Calculated properties

With HSE, we obtain for ScAl3(BO3)4 [R32] a calculated electronic band gap of 5.9 eV.
With r²SCAN, we obtain for Y2CH2 [No. 164] a density of 4.56 g/cc, an E_hull (compound itself excluded from the hull) of -12 meV/atom, an atomisation energy per atom of 4.78 eV atom⁻¹ and a density of states at the Fermi energy of 0.06 per eV per atom.
Calculations on NaLi(N3)2 [No. 156] with r²SCAN yield an E_form of -0.1 eV atom⁻¹.
Calculations on SbF3 [No. 40] with r²SCAN yield a Fröhlich electron–LO-phonon coupling constant α for the conduction band of 5.19, an electron Fröhlich polaron binding energy E_pol of 258.1 meV, a Fröhlich polaron coupling constant αh of valence-band holes of 6.97, an average LO phonon energy of 46 meV, an optical dielectric constant entering the Fröhlich polaron model of 2.75 and a total (electronic + ionic) dielectric constant used for polaron modeling of 8.5.
With r²SCAN with independent particles and HSE06's gap, we obtain for BaAgP [No. 194] (gap: HSE06, wavelength: 589, thickness: 500) an independent-particle electronic dielectric constant of 10.33.
With HSE, we obtain for TlBiTi2O6 [No. 160] (remark: without LO-TO splitting) a highest-frequency Γ mode without LO–TO splitting of 831 cm⁻¹.
Calculations on BiRhTe [P213] with r²SCAN yield a maximum eigenvalue of the hole effective-mass tensor of 0.29 m_0, a VB1–VB2 splitting at the VBM of 0.71 eV, a smallest vertical gap to the next band up among states near the conduction band edge of 0.00 eV, a smallest energy separation to the next band among states near the valence band maximum of 0.43 eV and an electron Fermi surface complexity factor (r2SCAN) of 3.7.
With r²SCAN, we obtain for Ta3Mo3BeSn2 [No. 189] an E_form of 0.0 eV atom⁻¹.
With r²SCAN, we obtain for ScTcSi [No. 189] a net spin moment of 0.0 μ_B/atom.
With HSE06, intrinsic part, bands filled at 300 K, we obtain for Ir3ZnGa2 [No. 123] an intrinsic spin Hall conductivity calculated with HSE06 of 243 ħ/e S/cm and a HSE06 spin Hall conductivity with spin polarization parallel to the spin current of 63 ħ/e S/cm.
With HSE, we obtain for AlTaO4 [Pbcn] an ε∞ of 4.24, a lowest zone-centre optical mode frequency of 90 cm⁻¹ and a highest Γ-point phonon frequency including LO–TO splitting of 879 cm⁻¹.
Calculations on K2MgCl4 [No. 139] with optB86b-vdW yield a density of 2.16 g/cc and an E_hull (compound itself excluded from the hull) of 17 meV/atom.